| Formula | System | Method | Remark | Hf 4f7/2 binding energy (referenced to the vacuum level of the adsorbate-free surface, calibrated to one measured line) [eV] |
|---|---|---|---|---|
| amorphous HfO2 surface with OH at an areal density of 6.7 nm⁻² | surface Hf atom (bonded to 6 O, and to N of the adsorbate; 3.2 Å below the adsorbate-free surface's top heavy atom) beside intact adsorbed SiH3(NMe2), coverage = 0.84/nm2 | HSE06 ΔSCF on r2SCAN+rVV10 geometries | its lab check passed, but had no case like this; one small patch, and a learned potential made the glass; its calibration, in a metal, may not carry over; less sure for a transition metal in a compound | 20.76 |